Computed values

DFT (PBEsol) predicts that AgAuSn (I4mm) has an incompressibility of 101 GPa.